Computed values

When CoCrP2 [Pmc21] is calculated with r²SCAN+rVV10, the density of states N(E) averaged over approximately E_F ± 0.2 eV is 0.302 states/eV per atom, the spin polarisation in the vicinity of the Fermi level is -32.40 % and the largest on-site spin moment is 1.449 Bohr magnetons. We ran DFT-r2SCAN on a substitutional fluorine impurity at the oxygen site (F_O) (site 3 of 4) in Pb2MoO5 [C2/m] (1 out of 20) and found that its net spin magnetic moment per cell is 1 Bohr magnetons. When SrCa3Hf4Sb8 [R-3m] is calculated with PET-OMat-S (machine-learned potential), the bulk modulus is 56 GPa. We ran MACE-MPA-0 (machine-learned potential) on Co5Ni4CuAg2 [Cm] and found that its bulk modulus is 157 GPa. When NaF3 [R-3m] is calculated with TPSS, the theoretical minimum direct energy gap is 2.907 eV. We ran DFT-PBEsol on the (010) surface of Ca2PF [Pmmn] (4.2 Å film) and found that its conduction band minimum below the vacuum level is 1.95 eV. We ran PET-MAD-S 1.6 (machine-learned potential) on ZrRh3Zn2 [P-3m1] and found that its formation energy from the elements is -0.72 eV atom⁻¹. When LaAu2ZnAl2 [P-3m1] is calculated with WC (remark: doubtful: it includes the strain energy of another functional's geometry), the formation energy from the elements is -0.56 eV atom⁻¹. When a substitutional iron impurity at the tungsten site (Fe_W) in WP2 [Cmc21] (1 out of 12) is calculated with DFT-PBEsol, the ΔE_sub is 0.90 eV. When a substitutional chlorine impurity at the sulfur site (Cl_S) (site 4 of 5) in Sn4S5Te3 [P3m1] (1 out of 15) is calculated with r²SCAN+D3(BJ), the density of states N(E) averaged over approximately E_F ± 0.4 eV is 0.338 states/eV per atom. When Sc3AuAl2 [P4/mmm] is calculated with DFT-r2SCAN, the bulk modulus is 91 GPa. When a (101) film of MgZr2Au3 (thickness ≈ 12 Å, indexed as {301} in the underlying tetragonal cell, Ag substituted for the outermost Au) is calculated with DFT-PBEsol, the WF is 3.89 eV. When the (010) surface of MgVO3 [Cmcm] (15.2 Å film) is calculated with r²SCAN+rVV10, the net spin moment is 0.20 Bohr magnetons per atom. We ran mBEEF on a neutral arsenic antisite on the silicon site (As_Si) (site 2 of 3) in a sheet of SiAs (periodic cell with 36 atoms) and found that its WF is 4.19 eV. When the (110) facet of RhPdAgIn [F-43m] (9.0 Å thick film) is calculated with DFT-r2SCAN, the density of states N(E) averaged over approximately E_F ± 0.2 eV is 0.353 states/eV per atom. When a substitutional carbon impurity at the nitrogen site (C_N) in a sheet of HfNAt (1 out of 8) is calculated with DFT-r2SCAN, the ΔE_sub is 3.71 eV. When a neutral aluminum antisite on the zinc site (Al_Zn) (site 1 of 3) in Sr2Zn4InAl3 [P-4m2] (periodic cell with 30 atoms) is calculated with BEEF-vdW, the density of states N(E) averaged over approximately E_F ± 0.4 eV is 0.362 states/eV per atom. When Pd3PtSi8 [C2/m] is calculated with MACE-MPA-0 (machine-learned potential), the v_t (polycrystal) is 2.762 km s⁻¹ and the θ_D^el is 366.0 K. We ran DFT-PBEsol on RhCu5 [P4/mmm] and found that its volume per atom is 11.8 Å3/atom. When the (100) facet of Cd2HgS2Te [I-4m2] (8.6 Å thick film) is calculated with DFT-HSE06, the surface energy per unit area is 0.23 J/m². We ran DFT-PBEsol on SrCu4Ga4 [I4/m] and found that its bulk modulus is 84 GPa. When Ti3Se4 [P63/m] is calculated with DFT (LDA) (remark: doubtful: the average over energy may be far from the value at the Fermi level itself, and can even change the other way), the density of states N(E) averaged over approximately E_F ± 0.4 eV is 0.628 states/eV per atom. When ZnTiO3 [Cmc21] is calculated with DFT-r2SCAN, the theoretical VBM–CBM gap is 2.79 eV. In experiments on ZnTiO3 (R-3), the band gap is 3.06 eV. When the (110) facet of HfZr4Zn5 [P4/mmm] (7.0 Å thick film) is calculated with SOGGA, the WF is 4.09 eV. When Sc2TiB6 [P-31m] is calculated with DFT-r2SCAN, the density of states N(E) averaged over approximately E_F ± 0.4 eV is 0.255 states/eV per atom. When Ti3MoC4 [C2/m] is calculated with DFT-PBEsol, the bulk modulus is 294 GPa. We ran OFR2 on a substitutional lead impurity at the germanium site (Pb_Ge) (site 1 of 2) in Fe2AlGe [Pm-3m] (1 out of 8) (remark: doubtful: it includes the strain energy of another functional's geometry) and found that its ΔE_sub is 3.44 eV. We ran DFT-r2SCAN on Cu2HgGeSe3Te [Cm] and found that its density of states N(E) averaged over approximately E_F ± 0.4 eV is 0.125 states/eV per atom. We ran PET-OMat-S (machine-learned potential) on MgCd2Hg2S5 [I-4m2] and found that its formation energy from the elements is -0.59 eV atom⁻¹. When a substitutional vanadium impurity at the zirconium site in Zr2N2O [Immm] (25% V-doped, at a (100) biaxial strain of +3% (ordered structure's axes)) is calculated with DFT-r2SCAN, the theoretical HOMO-LUMO gap is 0.825 eV. We ran DFT (LDA) on a substitutional nitrogen impurity at the oxygen site (N_O) (next to 2 Cu and 2 Mg) in MgCu2O4 [Imma] (x_N = 12.5%) and found that its density of states N(E) averaged over approximately E_F ± 0.4 eV is 0.775 states/eV per atom, its net spin magnetic moment per cell is 0.000 Bohr magnetons and its largest on-site spin moment is 0.001 Bohr magnetons. We ran optB86b-vdW on Sb substituting for Si in Co3Si2 [P-3m1] (1 in 12) and found that its density of states N(E) averaged over approximately E_F ± 0.4 eV is 0.479 states/eV per atom.